First-principles data

ordered Ba₀.₅Ca₀.₅CrO₃ (P4/mmm, No. 123); PBE+U (remark: not the ground state); magnetic moment per atom 0.41 Bohr magnetons per atom
ordered Hf₀.₂₅Zr₀.₅Ti₀.₂₅S₂ (Pmm2, No. 25); HSE06 hybrid DFT; magnetic moment per atom 0.01 Bohr magnetons per atom
RhCo (P6̄m2, No. 187); rVV10; magnetic moment per atom 1.25 Bohr magnetons per atom
LaGdCuO₄ (Cmcm, No. 63); HSE06 hybrid DFT; magnetic moment per atom 1.00 Bohr magnetons per atom
MnCoPb (F-43m); DFT-LDA; magnetic moment per atom 1.13 Bohr magnetons per atom
Gd₃Ag₂Al₇ (R3̄m, No. 166); PBE+U; magnetic moment per atom 1.85 Bohr magnetons per atom
TiV₃O₈ (Cmmm, No. 65); DFT (PBE); magnetic moment per atom 0.25 Bohr magnetons per atom
vanadium(II) oxide (R3̄m, No. 166), +0.5% uniaxial deformation along [0001]; PBEsol+U; magnetic moment per atom 0.00 Bohr magnetons per atom
beta-cobalt metal; r2SCAN meta-GGA; magnetic moment per atom 1.83 Bohr magnetons per atom; vs measured: saturation moment per atom 1.753 μB (fcc, 0 K)
Fe₂Ni (P3̄m1, No. 164); vdW-DF-C09; magnetic moment per atom 1.93 Bohr magnetons per atom
K₂NaVO₃ (P4₂/mnm, No. 136); r2SCAN meta-GGA; magnetic moment per atom 0.00 Bohr magnetons per atom
MnFe₃ (P4/mmm, No. 123); r2SCAN meta-GGA; magnetic moment per atom 1.89 Bohr magnetons per atom